DFT results

Crystal & Space group & Functional & Electronic DOS in a window of about ±0.4 eV centered on the Fermi energy [states/eV per atom] \\
\hline
RaIrPtSe$_{2}$O$_{4}$ & C2 & mBEEF & 0.694 \\